DFT results

PBE0-D3(BJ)/SMD//B3LYP-D4 with no outer waters run on aqueous half-reaction [MoO4]²⁻ + 2 H2O + H⁺ + e⁻ ⇌ [MoO(OH)5]²⁻ (remark: the same calculation in ωB97M-V/SMD missed its lab check; the method's mean absolute error on like measurements is 0.38 V) finished: standard reduction potential E° versus the standard hydrogen electrode = -1.11 V
r2SCAN+rVV10 + spin-orbit coupling run on an adatom of Bi on free-standing monolayer 2H-WSe2 (remark: its spin or shape changed in this method; such values missed their lab check) finished: E(+1/0) - E_VBM = -0.11 eV, E_CBM - E(+1/0) = 1.52 eV, (+1/0) transition level referenced to vacuum = -5.20 eV
PBE0-D3(BJ)/SMD//B3LYP-D4 with no outer waters run on the aqueous equilibrium [Ru(H2O)6]³⁺ + C3H5O3⁻ ⇌ [Ru(C3H5O3)(H2O)4]²⁺ + 2 H2O, ligand, in any protonation state: L-lactate (remark: the same calculation in ωB97M-V/SMD missed its lab check; the method's mean absolute error on like measurements is 8.8 log units) finished: base-10 logarithm of the binding constant K at 25 °C = 14.9
transition-state theory on CCSD(T)//PBE0-D3(BJ) run on gas-phase reaction MoCpMe(CO)3 + NH3 → MoMe(NH2)(CO)3 + CpH (remark: not checked against measurements; the barrier from the reactants' complex may be much higher) finished: lg(k′/s⁻¹) at 200 °C and 100 Pa coreactant partial pressure, pseudo-first-order = -22.3, lg(k′/s⁻¹) at 300 °C and 100 Pa coreactant partial pressure, pseudo-first-order = -17.9, lg(k′/s⁻¹) at 400 °C and 100 Pa coreactant partial pressure, pseudo-first-order = -14.8
r2SCAN+rVV10//rev-vdW-DF2 run on CHCHCHC adsorbed on the Si-terminated (112) surface of tetragonal WSi2 (remark: the same calculation in rev-vdW-DF2 missed its lab check) finished: formation energy w.r.t. CH4(g) + H2(g) = 4.77 eV
rev-vdW-DF2 run on CHOH adsorbed on Al-terminated Al3Ta(110) finished: d(C_ads–Al_surf), shortest = 1.97 Å, d(C_ads–Ta_surf), shortest = 2.31 Å, d(O_ads–Al_surf), shortest = 1.90 Å, r(C–H) within the adsorbate = 1.09 Å, r(C–O) within the adsorbate = 1.58 Å, r(O–H) within the adsorbate = 0.98 Å
PBEsol at r2SCAN's lattice run on baddeleyite-type HfO2, C_O–C_O, charge -2, at a 4-fold site of O and a 3-fold site of O, C1 symmetry, local vibrational mode: the highest of 2, mainly a stretch of C-C (remark: its lab check passed, but had no case like this) finished: mode frequency (harmonic) = 984 cm⁻¹
rev-vdW-DF2 run on CHNC on the (111) surface of nickel finished: d(C_ads–Ni_surf), shortest = 1.85 Å, d(N_ads–Ni_surf), shortest = 2.13 Å, largest C-N bond length inside the adsorbate = 1.39 Å, r(C–H) within the adsorbate = 1.10 Å
optB88-vdW//rev-vdW-DF2 run on the reaction CHCHO* → HCO* + CH* on Rh(111) (remark: the same calculation in rev-vdW-DF2 missed its lab check) finished: ETS − EIS, with the adsorbed reactant as initial state = 0.64 eV
ωB97X-D3(BJ) run on transition state for the gas-phase protolysis reaction SiH4 + HI → SiH3I + H2, reaction path with 2S+1 = 1 finished: forming H–H bond length = 0.88 Å, H-H Mayer bond order (forming bond) = 0.48
r2SCAN+rVV10 run on wurtzite-type Al0.67Sc0.33N with boron substituted on 12.5% of the cation sites, 0 GPa, Al26Sc16B6N48 quasirandom supercell, single configuration, one polar domain (remark: not checked against measurements) finished: C11 = 294 GPa, C12 = 152 GPa, C13 = 124 GPa, C33 = 182 GPa, C44 = 98 GPa
PBEsol on HSE06 geometries run on GaP, V_P–V_Ga, +2 charge state, spin-1, near-Cs symmetry (remark: such values missed their lab check; not corrected for spin contamination; values under 150 MHz may be the supercell's) finished: spin-spin dipolar zero-field splitting parameter D = 673 MHz, spin-spin ZFS parameter abs(ESS) = 49 MHz